Calculated properties

N dangling bond (backed by two Si) with Se in place of the N near the interface of SiO2 on Si3N4, distance from interface 1 into the amorphous Si₃N₄: 4.4 Å by HISS (remark: one site in one model; the glass itself may hold the carrier; the same calculation in HSE06 missed its lab check) => +2/+1 CTL referenced to the VBM of amorphous Si₃N₄ 0.89 eV